Calculated properties

compound; symmetry; system; theory; remark; result
TiSi2; Fddd; W-for-Si substitution (W_Si), element-rich limits at μi = μi(pure element) or where a vacancy formation energy reaches zero, other compounds neglected; optB86b-vdW on r²SCAN geometries; not checked against measurements; "solution energy (Ti-rich, W from bulk W) 1.12 eV; solution energy (Si-rich, W from bulk W) 1.95 eV"
amorphous GaZnO_x (Ga/Zn = 5/1); -; "Ga atom (bonded to 5 O; 3.87 Å from the defect) at an O vacancy holding one H (charge +1; as H on metal; the missing O was bonded to 2 Ga and 1 Zn; nearest metals Ga at 1.9 Å, Ga at 2.0 Å, Ga at 3.2 Å, Ga at 3.3 Å and Zn at 3.5 Å)"; HSE06 on r²SCAN geometries; "such values missed their lab check; a learned potential made the glass"; quadrupole coupling C_Q of ⁷¹Ga 8.1 MHz
V_O near the orthorhombic Hf0.5Zr0.5O2(100)/amorphous SiO2 interface; -; at a depth of 1.9 Å in amorphous SiO2 from interface 1, 2-fold coordinated by Si; HSE06; "one site in one model; a metastable level; the defect moves or rebonds away from this site; a nearby site is lower; a lower state of another sort isn't counted; not converged with the cell's size; this method missed its lab check; includes rebonding"; mass-weighted displacement ΔQ between the charge states (+2/+1) 24.1 amu^½ Å
lanthanum-doped wurtzite GaN (8.33% of cation sites); -; zero stress, one Ga44La4N48 special quasirandom structure (SQS); r²SCAN+rVV10; not checked against measurements; "static permittivity perpendicular to c (at fixed strain) 11.13; static permittivity along c (at fixed strain) 12.43"
unsupported 8-cation-layer (110) slab cleaved from ferroelectric o-HfO2 (Pca21); -; polar c axis, 1 × (3 O → 2 N) per 36 Å² cell on each surface; LDA on r²SCAN+rVV10 geometries; not checked against measurements; "surface energy (mean of both faces, relative to the crystal and free NH3 and H2O at 0 K) 3.89 J/m2; energy relative to the bulk monoclinic (P21/c) phase and free NH3 and H2O at 0 K 1154.7 meV per cation; energy of the crystal that it was cut from relative to the bulk monoclinic (P21/c) phase 48.6 meV per cation; energy change from the bare film (per 3 O replaced by 2 N, taking up NH3 and giving off H2O, negative if favorable) 4.583 eV; magnitude of the difference between its faces' vacuum levels 0.01 eV"
amorphous InGaO_x (In/Ga = 2/1); -; Ga atom (bonded to 4 O at 1.84 to 1.95 Å), melt-quench model no. 2, without defects; r²SCAN with semicore states; "such values missed their lab check; a learned potential made the glass"; quadrupole coupling C_Q of ⁷¹Ga 29.1 MHz
electron-induced heterolysis CuF(NH2) → CuF⁺ + NH2⁻ in the gas phase; -; -; PBE0-D3(BJ)//ωB97X-D3(BJ); not checked against measurements; thermochemical threshold energy at 0 K 12.46 eV
Co(CO)2(NO)(a) → Co(CO)(NO)(a) + CO(a), CoSi(100), Co/Si termination; -; -; r²SCAN+rVV10//rev-vdW-DF2; "this method puts whole depositions too far uphill; the slab's lower magnetic state isn't used"; reaction energy (each species adsorbed separately) -0.61 eV
RuSi; Pm-3m; (100) surface, outer planes as cut: Si/Ru/Si/Ru at depths of 0.0/1.5/2.9/4.4 Å; rev-vdW-DF2; not checked against measurements; "surface energy (at mid-range chemical potentials) 3.03 J/m2; surface energy (Si-poor limit) 3.29 J/m2; surface energy (Si-rich limit) 2.76 J/m2"
clean Ge-terminated Si(001)-(2×1); -; "reaction In (second layer) + Ge (top layer) → In (top layer) + Ge (second layer) (direct exchange between the top two layers; the two bonded atoms swap places directly, with no adatom or vacancy to help), A = 2.36 nm² per surface cell"; r²SCAN+rVV10; not checked against measurements; reaction energy -0.71 eV
acetic acid adsorbed on fluorinated anatase TiO2(101), with 5.2 terminal F and 5.2 bridging F per nm²; -; non-dissociative adsorption, θ = 0.86 nm⁻²; HSE06-D3//r²SCAN+rVV10; not checked against measurements; adsorption energy (negative if bound) -0.57 eV
amorphous In2O3; -; O atom (bonded to 3 In at 2.03 to 2.07 Å) (the higher in coupling of 2 such), melt-quench model no. 2, without defects; r2SCAN; "such values missed their lab check; a learned potential made the glass"; "quadrupole coupling C_Q of ¹⁷O 6.15 MHz; field-gradient asymmetry η 0.15"
bare Ru(0001); -; "Ru atom (in O3Ru; bonded to 3 O, and to 2 Ru of the surface) of the adsorbed product of the step RuO4 → RuO3* + O*, coverage 0.99 per nm²"; r²SCAN+rVV10; the product may have lower forms; "shortest bond length Ru-O 1.67 Å; longest bond length Ru-O 1.96 Å; shortest bond length Ru-Ru (to the surface) 2.54 Å; longest bond length Ru-Ru (to the surface) 2.64 Å; height above the adsorbate-free surface's top heavy atom 2.1 Å"
Si-Si bond cleavage in Si(OH)3-SiH3 (a cluster model of silicon) by HF in aqueous solution; -; associative pathway, 3 additional explicit waters, etchant concentration 1 mol/L; LC-ωPBE-D3(BJ)/SMD//B3LYP-D4; this method missed its lab check; "Gibbs energy barrier at 25 °C (largest rise from the reactants or any minimum reached first) 91.0 kJ/mol; log10 of the Eyring rate per bond in s⁻¹ (25 °C, 1 mol/L of etchant) -3.1"
GaInZnO4; R3m; Mg at an interstitial site (Mg_i); DD-RSH-CAM + a hydrogenic model with r²SCAN's band mass; "a lower state may be missing; the host's gap may be too wide; this method missed its lab check"; "transition level above valence band (+2/+1) 4.36 eV; transition level below conduction band (+2/+1) 0.11 eV; transition level above valence band (+1/0) 4.44 eV; transition level below conduction band (+1/0) 0.03 eV"
one K atom on a free-standing trigonal-prismatic (1H) TaS2 monolayer missing one S atom from its upper face; -; -; RPBE on rev-vdW-DF2 geometries; the same calculation in r2SCAN+rVV10 missed its lab check; "energy relative to the free atom (at the transition state for passing through) 4.04 eV; energy relative to an adatom on the pristine sheet (at the transition state for passing through) 7.03 eV"